Relaxed structures from a DFT study of these cases:
- an O vacancy with 2 N in place of 2 O beside it near the interface of orthorhombic Hf0.5Zr0.5O2(100) on amorphous Al2O3
- an O vacancy near the interface of orthorhombic Hf0.5Zr0.5O2(100) on amorphous Al2O3

They can include metastable forms and reference structures, such as a clean host or a free molecule. Learned potentials proposed many of the starting structures, and made any amorphous part.

A periodic cell (Al54Hf25N2O178Zr25), relaxed in r2SCAN:
284
Lattice="11.3069 0 0 0.0483 11.343 0 0 0 24.4208" pbc="T T T"
O 6.186 1.591 0.044
O 3.638 8.175 0.115
O 7.558 8.673 0.118
O 4.494 10.776 0.077
O 1.408 3.385 0.151
O 4.705 4.472 0.2
O 8.635 6.109 0.164
O 10.097 10.068 0.393
O 9.035 2.177 0.539
O 11.146 6.443 0.505
O 1.818 10.976 0.529
Zr 6.43 11.091 0.897
Zr 4.145 6.375 1.042
Zr 1.909 1.625 1.128
Zr 8.856 4.235 1.131
Zr 11.106 8.303 1.238
Hf 5.534 3.031 1.437
Hf 1.082 5.051 1.399
Hf 7.554 7.205 1.51
Hf 3.259 9.731 1.451
Hf 9.879 0.606 1.553
O 3.786 1.82 1.789
O 8.16 10.941 1.962
O 10.645 4.061 2.068
O 1.545 8.614 2.077
O 5.914 6.181 2.229
O 9.435 7.918 2.423
O 0.411 1.138 2.496
O 7.291 3.417 2.528
O 2.784 5.645 2.521
O 5.089 10.213 2.458
O 6.061 1.218 2.685
O 3.852 8.005 2.746
O 1.622 3.399 2.78
O 8.354 5.666 2.802
O 10.562 10.271 2.882
O 0.361 6.429 3.093
O 7.084 8.534 3.115
O 2.639 10.95 3.113
O 9.382 1.764 3.223
O 4.858 3.941 3.199
Zr 4.339 0.65 3.71
Zr 8.78 9.668 3.71
Zr 11.129 2.903 3.773
Zr 2.098 7.441 3.793
Zr 6.563 5.141 3.862
Hf 7.543 1.849 4.058
Hf 3.057 4.094 4.107
Hf 9.866 6.383 4.069
Hf 5.312 8.664 4.088
Hf 0.799 10.904 4.098
O 3.157 2.033 4.62
O 7.7 11.13 4.632
O 9.98 4.352 4.654
O 5.416 6.623 4.707
O 0.937 8.871 4.668
O 0.126 1.286 5.118
O 2.39 5.834 5.138
O 9.194 8.107 5.097
O 4.665 10.4 5.115
O 6.914 3.538 5.168
O 5.778 1.317 5.371
O 1.285 3.568 5.41
O 8.065 5.851 5.396
O 3.538 8.135 5.415
O 10.345 10.382 5.454
O 8.819 2.043 5.826
O 4.329 4.314 5.838
O 11.106 6.582 5.821
O 6.604 8.869 5.817
O 2.072 11.097 5.833
Zr 1.903 1.799 6.404
Zr 8.72 4.1 6.402
Zr 4.199 6.378 6.431
Zr 10.97 8.644 6.418
Zr 6.474 10.92 6.397
Hf 9.937 0.626 6.725
Hf 5.466 2.89 6.736
Hf 0.946 5.165 6.727
Hf 7.74 7.443 6.727
Hf 3.226 9.713 6.753
O 3.744 1.762 7.297
O 10.546 4.027 7.291
O 6.051 6.291 7.272
O 1.498 8.602 7.331
O 8.274 10.845 7.333
O 0.399 1.13 7.715
O 2.7 5.678 7.747
O 7.221 3.44 7.754
O 9.49 7.965 7.779
O 5.004 10.23 7.797
O 8.421 5.7 8.02
O 6.1 1.187 8.053
O 1.551 3.417 8.065
O 3.856 7.981 8.074
O 10.595 10.221 8.073
O 9.341 1.797 8.486
O 4.859 4.016 8.493
O 0.349 6.311 8.482
O 7.127 8.548 8.484
O 2.627 10.851 8.488
Zr 4.32 0.64 9.048
Zr 6.628 5.151 9.009
Zr 11.022 2.923 9.058
Zr 2.046 7.446 9.067
Zr 8.8 9.738 9.12
Hf 3.04 4.027 9.341
Hf 0.772 10.867 9.31
Hf 7.566 1.868 9.441
Hf 9.864 6.393 9.386
Hf 5.351 8.632 9.421
O 3.094 2.02 9.927
O 5.413 6.571 9.862
O 9.937 4.37 9.976
O 0.91 8.879 9.989
O 7.646 11.193 10.004
O 0.134 1.259 10.258
O 2.421 5.758 10.304
O 7.007 3.614 10.357
O 9.265 8.113 10.427
O 4.67 10.367 10.457
O 8.043 5.914 10.632
O 5.654 1.372 10.734
O 10.2 10.484 10.719
O 1.233 3.603 10.79
O 3.514 8.085 10.754
O 6.744 8.918 11.088
O 2.032 11.049 11.127
O 8.815 2.022 11.211
O 4.33 4.208 11.204
O 11.156 6.647 11.216
Zr 1.711 1.69 11.535
Zr 4.17 6.21 11.523
Zr 6.418 10.887 11.739
Zr 8.567 4.176 11.759
Zr 10.906 8.774 11.772
Hf 0.921 5.218 12.03
Hf 7.848 7.401 11.998
Hf 3.213 9.703 11.995
Hf 9.815 0.596 12.295
Hf 5.255 2.701 12.268
O 5.742 7.011 12.48
O 10.451 4.288 12.627
O 3.319 1.946 12.736
O 2.599 6.163 12.855
O 1.51 8.595 12.861
O 8.261 10.694 12.871
O 0.217 1.692 12.957
O 6.968 3.448 12.99
O 4.992 9.934 13.078
O 8.09 5.754 13.228
N 9.434 8.122 13.204
O 11.04 10.41 13.162
O 6.068 0.968 13.259
O 1.367 3.929 13.838
O 2.681 10.643 13.81
O 9.256 2.202 13.908
Al 10.856 3.097 13.903
O 4.368 3.693 14.141
Al 5.499 7.584 14.11
Al 2.818 2.876 14.151
Al 2.125 7.292 14.212
Al 1.099 9.997 14.231
Al 8.508 9.418 14.302
O 0.395 6.392 14.406
O 3.834 8.132 14.379
Al 7.755 2.933 14.462
Al 10.24 7.413 14.777
Al 4.023 9.996 14.762
Al 6.456 0.394 14.876
O 5.72 5.977 14.868
N 7.053 8.163 14.882
Al 7.595 6.055 14.979
Al 4.376 5.001 15.271
Al 0.98 4.972 15.434
O 2.723 5.729 15.449
O 1.367 8.5 15.398
O 7.871 10.714 15.405
O 10.782 3.955 15.534
O 7.935 4.313 15.54
O 10.018 9.101 15.541
O 6.888 1.92 15.582
O 2.299 2.24 15.6
O 0.769 11.052 15.691
O 5.068 11.193 15.661
O 9.183 6.501 15.886
O 3.289 9.833 16.416
Al 1.676 0.973 16.507
Al 9.361 4.19 16.613
Al 11.097 9.961 16.666
Al 6.61 8.178 16.765
O 4.484 4.811 17.02
Al 2.223 8.623 16.991
Al 8.393 10.38 17.054
Al 7.398 2.05 17.248
O 9.136 2.45 17.187
O 1.163 5.172 17.284
O 6.864 6.441 17.269
Al 4.381 10.907 17.345
Al 2.939 5.6 17.515
O 8.144 8.7 17.53
O 9.966 11.011 17.533
O 5.49 9.258 17.621
O 7.44 0.362 17.826
O 2.849 0.573 17.775
O 0.582 1.519 17.777
Al 8.74 6.893 17.811
O 3.087 7.328 17.752
Al 6.043 4.896 17.874
O 0.79 9.196 17.912
Al 10.212 1.367 18.09
O 6.506 3.222 18.075
O 9.047 5.075 18.103
O 10.459 7.115 18.381
Al 0.307 5.797 18.711
O 5.101 0.048 18.928
Al 1.744 1.06 19.167
O 3.148 5.308 19.323
Al 0.148 8.314 19.385
Al 5.076 9.227 19.371
Al 7.005 0.014 19.497
O 5.923 5.013 19.633
O 1.308 6.963 19.57
O 8.034 6.839 19.725
O 3.282 9.198 19.712
O 10.164 2.036 19.75
O 1.707 2.789 19.795
Al 3.141 7.23 19.756
O 5.04 7.503 19.796
O 10.899 4.667 19.859
Al 9.083 5.081 20.011
O 0.62 11.201 20.009
O 8.724 0.086 20.234
O 4.483 2.785 20.192
O 9.922 8.902 20.18
O 6.755 1.572 20.316
Al 6.288 3.374 20.302
O 8.144 3.639 20.33
Al 3.087 3.835 20.25
Al 6.351 6.515 20.338
O 6.475 9.893 20.284
Al 4.587 1.021 20.357
Al 0.089 3.098 20.422
O 2.893 0.51 20.451
Al 8.577 1.904 20.667
Al 2.156 10.223 20.711
Al 10.316 10.607 20.679
O 0.926 8.932 21.001
Al 8.961 7.702 21.15
O 9.337 5.983 21.584
O 3.121 7.147 21.803
O 5.094 0.248 21.915
O 2.544 4.261 21.94
O 7.79 8.711 22.049
Al 6.402 10.217 22.049
O 0.204 2.692 22.132
O 6.46 6.269 22.067
O 6.166 3.535 22.176
O 8.699 2.05 22.433
O 0.505 6.354 22.436
Al 0.32 8.117 22.428
O 2.865 10.077 22.384
O 10.366 10.557 22.432
Al 2.165 5.886 22.621
O 5.357 8.872 22.585
Al 3.658 8.536 22.799
Al 1.797 2.943 22.902
O 9.908 7.981 22.911
Al 3.717 0.136 23.047
Al 6.641 7.763 23.132
Al 7.179 2.504 23.276
Al 10.09 5.992 23.3
O 2.757 1.568 23.355
Al 10.168 2.448 23.445
Al 6.046 4.978 23.355
Al 8.888 9.581 23.416
O 7.458 10.85 23.377
O 10.058 4.214 23.77
Al 0.281 10.67 23.837
O 0.853 8.929 23.858
O 11.16 1.084 24.248
O 5.933 6.663 24.326
O 7.124 3.939 24.384
O 2.43 5.822 24.361

A periodic cell (Al54Hf25N2O178Zr25, charge +3, net moment 1 μB), relaxed in r2SCAN:
284
Lattice="11.3069 0 0 0.0483 11.343 0 0 0 24.4208" pbc="T T T"
O 7.133 4.001 0.026
O 6.199 1.609 0.081
O 3.643 8.162 0.114
O 7.577 8.642 0.095
O 4.484 10.779 0.093
O 1.406 3.38 0.17
O 4.676 4.493 0.201
O 8.773 6.121 0.224
O 10.074 10.092 0.367
O 8.951 2.145 0.481
O 11.048 6.435 0.467
O 1.786 10.953 0.534
Zr 6.421 11.105 0.918
Zr 1.908 1.606 1.128
Zr 4.15 6.381 1.059
Zr 8.869 4.185 1.174
Zr 11.076 8.439 1.283
Hf 5.518 3.035 1.449
Hf 9.867 0.613 1.534
Hf 1.097 5.012 1.454
Hf 7.531 7.222 1.53
Hf 3.259 9.723 1.452
O 3.782 1.823 1.799
O 8.169 10.927 1.966
O 10.658 4.024 2.069
O 1.545 8.592 2.068
O 5.898 6.19 2.247
O 9.438 7.901 2.422
O 0.399 1.125 2.501
O 7.292 3.401 2.545
O 2.807 5.624 2.537
O 5.089 10.204 2.47
O 6.059 1.212 2.683
O 3.846 7.998 2.743
O 1.625 3.391 2.788
O 8.349 5.659 2.788
O 10.599 10.212 2.822
O 0.365 6.389 3.073
O 7.09 8.529 3.105
O 2.638 10.945 3.107
O 9.38 1.761 3.2
O 4.869 3.931 3.214
Zr 4.341 0.645 3.708
Zr 8.791 9.668 3.704
Zr 11.136 2.88 3.789
Zr 2.099 7.423 3.79
Zr 6.567 5.133 3.866
Hf 7.541 1.844 4.057
Hf 3.069 4.082 4.118
Hf 9.868 6.372 4.062
Hf 5.307 8.663 4.088
Hf 0.807 10.898 4.09
O 3.158 2.022 4.627
O 9.984 4.34 4.643
O 0.938 8.861 4.646
O 7.7 11.121 4.619
O 5.429 6.624 4.71
O 0.135 1.275 5.133
O 2.397 5.826 5.14
O 9.199 8.1 5.082
O 4.664 10.398 5.127
O 6.924 3.533 5.178
O 5.783 1.312 5.354
O 1.29 3.557 5.409
O 8.075 5.843 5.376
O 3.541 8.132 5.404
O 10.343 10.38 5.409
O 8.835 2.033 5.811
O 4.336 4.31 5.836
O 11.117 6.576 5.803
O 6.608 8.869 5.801
O 2.066 11.082 5.834
Zr 1.922 1.791 6.403
Zr 8.739 4.093 6.386
Zr 4.209 6.377 6.416
Zr 10.986 8.642 6.387
Zr 6.487 10.916 6.375
Hf 9.962 0.622 6.713
Hf 5.48 2.886 6.719
Hf 0.962 5.162 6.712
Hf 7.747 7.44 6.694
Hf 3.237 9.71 6.746
O 3.764 1.74 7.291
O 10.566 4.027 7.288
O 6.059 6.294 7.263
O 1.515 8.591 7.311
O 8.3 10.829 7.299
O 0.427 1.121 7.748
O 2.721 5.669 7.743
O 9.5 7.963 7.744
O 7.24 3.433 7.755
O 5.029 10.22 7.814
O 6.127 1.177 8.015
O 1.577 3.405 8.05
O 8.434 5.691 7.978
O 10.624 10.215 8.045
O 3.876 7.98 8.064
O 9.373 1.802 8.458
O 4.881 4.014 8.475
O 0.379 6.312 8.466
O 7.139 8.541 8.47
O 2.654 10.831 8.505
Zr 4.356 0.627 9.021
Zr 11.054 2.916 9.038
Zr 6.623 5.172 8.982
Zr 2.07 7.444 9.036
Zr 8.814 9.74 9.067
Hf 3.062 4.043 9.314
Hf 9.875 6.396 9.31
Hf 0.786 10.861 9.308
Hf 7.57 1.922 9.374
Hf 5.357 8.645 9.404
O 3.156 2.018 9.914
O 5.415 6.588 9.871
O 7.718 11.241 9.947
O 9.998 4.397 9.957
O 0.924 8.86 9.971
O 0.13 1.254 10.331
O 2.448 5.768 10.289
O 6.994 3.643 10.356
O 9.298 8.115 10.37
O 8.071 5.922 10.547
O 4.703 10.385 10.519
O 5.726 1.399 10.682
O 10.3 10.454 10.694
O 1.286 3.584 10.757
O 3.526 8.1 10.765
O 6.819 8.977 11.037
O 8.874 2.125 11.116
O 4.355 4.235 11.18
O 11.139 6.662 11.226
O 2.054 11.023 11.156
Zr 1.853 1.688 11.523
Zr 4.158 6.214 11.534
Zr 8.614 4.208 11.68
Zr 10.942 8.739 11.706
Zr 6.537 10.942 11.663
Hf 7.873 7.436 11.872
Hf 0.918 5.192 11.975
Hf 3.265 9.69 12.025
Hf 9.998 0.78 12.071
Hf 5.325 2.731 12.216
O 5.806 7.074 12.438
O 10.475 4.264 12.618
O 8.404 10.959 12.687
O 3.394 2.059 12.765
O 2.51 6.227 12.805
O 0.38 1.715 12.938
O 1.437 8.696 12.854
O 7.067 3.38 12.97
O 8.112 5.767 13.123
O 5.986 0.906 13.2
N 9.324 8.227 13.177
O 5.168 9.743 13.193
O 10.875 10.444 13.328
O 9.418 2.105 13.832
O 1.383 4.014 13.846
O 2.745 10.685 13.797
Al 10.955 3.092 13.903
Al 5.392 7.905 13.896
Al 9.198 9.922 13.994
O 4.406 3.926 14.094
Al 2.892 3.02 14.172
Al 2.026 7.316 14.216
O 3.692 8.16 14.231
Al 1.127 10.06 14.235
Al 7.893 2.749 14.371
O 0.274 6.47 14.492
Al 6.462 0.235 14.777
Al 7.609 5.747 14.823
O 5.84 6.22 14.831
Al 10.072 7.462 14.759
Al 4.014 10.009 14.828
Al 4.409 5.24 15.232
O 7.902 10.473 15.181
O 8.054 4.15 15.443
Al 0.95 5.031 15.44
O 2.695 5.863 15.406
N 6.247 8.513 15.431
O 1.381 8.582 15.405
O 7.042 1.719 15.454
O 10.8 3.926 15.547
O 2.339 2.305 15.582
O 10.068 9.134 15.554
O 0.813 11.106 15.687
O 5.114 11.155 15.704
O 8.844 6.66 15.753
Al 1.682 1.057 16.506
O 3.339 9.797 16.453
Al 9.382 3.968 16.652
Al 11.189 9.966 16.671
Al 8.422 10.216 16.904
O 4.457 4.887 16.96
Al 2.242 8.608 17.005
Al 7.369 1.896 17.162
O 9.118 2.295 17.215
O 1.173 5.174 17.269
Al 6.384 8.088 17.256
Al 4.389 10.918 17.419
Al 2.924 5.605 17.545
O 6.753 6.369 17.466
O 9.955 10.922 17.487
O 8.049 8.617 17.559
O 7.402 0.186 17.689
Al 8.683 6.832 17.75
O 2.826 0.567 17.766
O 0.55 1.503 17.784
O 6.484 3.157 17.83
O 3.092 7.328 17.801
Al 5.965 4.785 17.906
O 0.833 9.192 17.938
O 5.35 9.309 17.893
O 9.086 5.037 18.006
Al 10.193 1.236 18.16
O 10.426 7.12 18.271
Al 0.249 5.789 18.658
O 5.119 0.237 18.904
Al 1.725 1.047 19.164
O 3.142 5.293 19.341
Al 6.958 0.016 19.41
Al 0.109 8.293 19.359
O 1.25 6.929 19.564
Al 5 9.173 19.604
O 5.891 4.885 19.665
O 8.03 6.753 19.727
O 10.176 2.041 19.763
O 1.713 2.784 19.798
O 10.873 4.669 19.834
Al 3.086 7.188 19.8
O 5.036 7.429 19.845
O 3.242 9.14 19.855
Al 9.066 5.06 19.991
O 0.582 11.185 19.996
O 8.737 0.087 20.1
O 9.881 8.864 20.149
O 6.783 1.565 20.304
O 4.475 2.786 20.309
O 8.123 3.63 20.311
Al 3.078 3.829 20.284
Al 6.342 6.404 20.337
O 6.411 9.965 20.323
O 2.865 0.477 20.448
Al 4.551 1.027 20.382
Al 0.092 3.108 20.41
Al 6.281 3.327 20.469
Al 8.58 1.891 20.634
Al 10.278 10.572 20.649
Al 2.091 10.218 20.744
O 0.871 8.916 21.001
Al 8.934 7.677 21.146
O 9.314 5.944 21.583
O 3.078 7.131 21.832
O 5.051 0.267 21.944
O 2.538 4.266 21.973
O 7.749 8.703 22.019
O 0.214 2.707 22.126
O 6.425 6.237 22.079
Al 6.363 10.263 22.077
O 6.222 3.493 22.276
O 8.724 2.024 22.401
Al 0.278 8.103 22.425
O 2.796 10.085 22.429
O 10.331 10.553 22.407
O 0.478 6.334 22.464
O 5.316 8.88 22.565
Al 2.141 5.873 22.658
Al 3.614 8.54 22.8
Al 1.791 2.943 22.918
O 9.869 7.97 22.864
Al 3.684 0.133 23.069
Al 6.608 7.767 23.106
Al 10.09 5.939 23.238
O 2.729 1.56 23.387
Al 10.179 2.433 23.399
Al 7.294 2.497 23.386
Al 6.038 4.963 23.378
Al 8.861 9.565 23.384
O 7.439 10.845 23.397
O 10.03 4.18 23.773
Al 0.264 10.677 23.801
O 0.798 8.904 23.87
O 11.144 1.09 24.244
O 2.347 5.857 24.416
O 5.991 6.658 24.354

A periodic cell (Al54Hf25N2O178Zr25, charge +2, net moment 2 μB), relaxed in r2SCAN:
284
Lattice="11.3069 0 0 0.0483 11.343 0 0 0 24.4208" pbc="T T T"
O 6.203 1.58 0.101
O 7.109 3.96 0.08
O 3.633 8.181 0.101
O 7.513 8.696 0.1
O 4.5 10.755 0.083
O 1.412 3.402 0.174
O 4.691 4.472 0.214
O 8.63 6.118 0.165
O 10.079 10.089 0.372
O 8.934 2.164 0.452
O 11.136 6.452 0.512
O 1.813 10.987 0.524
Zr 6.418 11.088 0.942
Zr 4.143 6.381 1.039
Zr 1.91 1.638 1.145
Zr 8.865 4.261 1.151
Zr 11.093 8.326 1.221
Hf 1.08 5.064 1.408
Hf 9.864 0.62 1.538
Hf 5.54 3.036 1.454
Hf 7.539 7.22 1.492
Hf 3.245 9.73 1.451
O 3.787 1.81 1.81
O 8.166 10.941 1.964
O 10.652 4.03 2.065
O 1.54 8.601 2.06
O 5.917 6.177 2.224
O 9.431 7.929 2.408
O 0.401 1.141 2.497
O 2.789 5.643 2.522
O 5.074 10.218 2.474
O 7.301 3.415 2.572
O 6.063 1.211 2.701
O 3.852 8.003 2.732
O 1.626 3.394 2.785
O 8.359 5.677 2.792
O 10.567 10.278 2.849
O 0.362 6.408 3.096
O 7.078 8.543 3.104
O 2.631 10.945 3.117
O 9.377 1.769 3.201
O 4.865 3.938 3.216
Zr 4.335 0.652 3.71
Zr 8.787 9.671 3.691
Zr 11.133 2.899 3.773
Zr 2.097 7.438 3.776
Zr 6.574 5.139 3.854
Hf 7.543 1.856 4.064
Hf 3.059 4.093 4.102
Hf 9.867 6.386 4.059
Hf 5.309 8.666 4.079
Hf 0.792 10.906 4.085
O 3.157 2.03 4.633
O 0.925 8.869 4.642
O 7.696 11.126 4.625
O 9.982 4.351 4.657
O 5.424 6.626 4.702
O 0.129 1.284 5.133
O 2.393 5.833 5.127
O 9.194 8.107 5.079
O 4.666 10.402 5.132
O 6.917 3.545 5.192
O 5.777 1.322 5.363
O 1.283 3.563 5.403
O 8.066 5.85 5.381
O 3.531 8.142 5.394
O 10.34 10.384 5.426
O 8.827 2.04 5.823
O 4.321 4.308 5.845
O 11.11 6.581 5.811
O 6.597 8.868 5.812
O 2.066 11.089 5.843
Zr 1.924 1.796 6.395
Zr 8.73 4.1 6.393
Zr 4.199 6.382 6.4
Zr 10.982 8.645 6.382
Zr 6.482 10.921 6.37
Hf 9.962 0.627 6.71
Hf 5.472 2.892 6.723
Hf 0.954 5.161 6.702
Hf 7.736 7.439 6.693
Hf 3.241 9.715 6.742
O 3.764 1.727 7.306
O 10.561 4.023 7.309
O 6.044 6.293 7.274
O 1.513 8.607 7.305
O 8.289 10.835 7.303
O 0.428 1.121 7.746
O 2.71 5.676 7.72
O 9.486 7.966 7.736
O 7.229 3.437 7.768
O 5.03 10.221 7.83
O 6.125 1.177 8.022
O 1.595 3.401 8.043
O 8.42 5.682 7.987
O 3.884 7.976 8.042
O 10.611 10.215 8.04
O 9.372 1.806 8.469
O 4.874 4.013 8.496
O 0.368 6.304 8.457
O 7.124 8.528 8.484
O 2.658 10.819 8.521
Zr 4.362 0.613 9.027
Zr 11.079 2.891 9.029
Zr 6.584 5.195 9.002
Zr 2.073 7.424 9.01
Zr 8.804 9.741 9.056
Hf 3.065 4.044 9.336
Hf 9.864 6.4 9.3
Hf 0.785 10.815 9.301
Hf 7.564 1.932 9.369
Hf 5.347 8.62 9.415
O 3.185 2.008 9.939
O 5.386 6.595 9.921
O 0.866 8.814 9.941
O 7.712 11.253 9.947
O 10.075 4.401 10.023
O 0.131 1.208 10.322
O 2.448 5.762 10.252
O 9.257 8.115 10.342
O 6.978 3.641 10.365
O 8.066 5.903 10.533
O 4.692 10.36 10.586
O 5.725 1.403 10.694
O 1.284 3.504 10.709
O 3.463 8.086 10.703
O 10.262 10.441 10.685
O 8.865 2.114 11.13
O 6.814 9.006 11.061
O 11.04 6.64 11.206
O 2.026 10.937 11.166
O 4.35 4.29 11.26
Zr 1.867 1.6 11.507
Zr 6.559 10.964 11.648
Zr 8.583 4.201 11.667
Zr 4.037 6.288 11.658
Zr 10.896 8.725 11.681
Hf 0.727 5.067 11.869
Hf 7.853 7.417 11.861
Hf 10.003 0.761 12.072
Hf 3.261 9.591 12.056
Hf 5.303 2.753 12.229
O 5.881 7.088 12.431
O 10.402 4.176 12.699
O 2.241 6.008 12.711
O 8.392 10.959 12.716
O 3.389 2.011 12.76
O 1.363 8.651 12.812
O 0.398 1.677 12.919
O 7.081 3.344 12.987
O 8.128 5.734 13.12
O 5.96 0.878 13.218
N 9.293 8.209 13.168
O 10.861 10.422 13.317
O 5.119 9.74 13.391
O 3.641 7.75 13.506
O 2.707 10.654 13.777
O 9.461 2.006 13.876
O 1.345 3.915 13.91
Al 5.337 7.892 13.876
Al 10.975 3.011 13.957
Al 9.197 9.893 13.997
O 4.385 3.845 14.12
Al 1.966 7.19 14.081
Al 2.861 2.943 14.18
Al 1.107 9.965 14.221
Al 7.962 2.739 14.363
O 0.219 6.428 14.525
Al 10.031 7.415 14.735
Al 6.526 0.244 14.778
Al 7.606 5.701 14.815
O 5.835 6.14 14.808
Al 4.08 10.379 14.812
Al 4.401 5.18 15.227
O 7.875 10.387 15.194
O 2.705 5.844 15.342
O 1.565 8.491 15.298
O 7.151 1.697 15.444
Al 0.93 5 15.431
O 8.107 4.122 15.457
O 10.146 9.069 15.503
O 2.377 2.123 15.562
O 10.813 3.851 15.608
N 5.868 8.364 15.592
O 8.79 6.664 15.747
O 0.818 11.003 15.686
O 5.102 0.044 15.779
O 3.474 9.783 16.345
Al 1.628 0.969 16.531
Al 9.404 3.903 16.71
Al 11.142 9.939 16.684
Al 2.315 8.621 16.912
Al 8.33 10.188 16.934
O 4.428 4.863 16.964
Al 7.371 1.89 17.157
O 9.107 2.255 17.33
O 1.188 5.197 17.25
Al 6.263 8.033 17.391
Al 2.926 5.636 17.541
O 6.732 6.322 17.507
O 7.957 8.581 17.543
O 9.891 10.853 17.471
Al 4.423 10.952 17.462
O 7.341 0.179 17.678
Al 8.663 6.823 17.72
O 2.781 0.467 17.789
O 0.482 1.4 17.8
O 6.46 3.144 17.795
O 3.168 7.361 17.758
Al 5.931 4.755 17.925
O 0.888 9.178 17.87
O 9.155 5.051 18.006
O 5.36 9.402 17.975
O 10.415 7.178 18.234
Al 10.121 1.128 18.316
Al 0.228 5.831 18.609
O 5.114 0.329 18.948
Al 1.685 1.047 19.169
O 3.171 5.333 19.334
Al 0.127 8.322 19.326
Al 6.947 0.094 19.408
O 1.277 6.965 19.484
O 1.742 2.814 19.748
O 5.881 4.866 19.686
O 8.062 6.748 19.732
Al 5.045 9.215 19.687
O 10.248 2.14 19.813
Al 3.103 7.218 19.787
O 5.125 7.457 19.778
O 8.87 0.193 19.906
O 10.919 4.749 19.853
O 3.283 9.153 19.889
Al 9.109 5.107 20.026
O 0.565 11.168 19.981
O 9.888 8.877 20.152
O 6.868 1.601 20.336
O 8.142 3.694 20.319
Al 3.105 3.859 20.27
Al 6.377 6.386 20.335
O 6.474 10.041 20.349
Al 4.493 1.054 20.422
O 4.493 2.804 20.355
Al 0.157 3.196 20.434
O 2.821 0.501 20.462
Al 6.309 3.337 20.534
Al 8.646 1.982 20.634
Al 10.287 10.575 20.655
Al 2.096 10.221 20.754
O 0.881 8.915 20.982
Al 8.952 7.685 21.168
O 9.34 5.978 21.618
O 3.103 7.15 21.791
O 2.554 4.292 21.945
O 5.031 0.287 21.953
O 7.766 8.697 22.031
O 0.264 2.757 22.142
O 6.436 6.226 22.073
Al 6.358 10.309 22.105
O 6.282 3.478 22.322
O 8.78 2.046 22.394
O 0.496 6.36 22.442
Al 0.295 8.114 22.423
O 2.806 10.102 22.423
O 10.313 10.575 22.402
O 5.317 8.888 22.501
Al 2.155 5.901 22.635
Al 3.618 8.555 22.795
Al 1.835 2.985 22.934
O 9.89 7.994 22.915
Al 3.674 0.144 23.103
Al 6.6 7.767 23.093
Al 10.087 5.996 23.319
O 2.76 1.596 23.394
Al 10.217 2.47 23.41
Al 6.064 4.956 23.41
Al 8.858 9.586 23.408
O 7.463 10.884 23.378
Al 7.368 2.46 23.457
O 10.054 4.217 23.792
O 0.831 8.948 23.839
Al 0.257 10.688 23.821
O 11.148 1.106 24.248
O 5.925 6.678 24.321
O 2.421 5.836 24.369
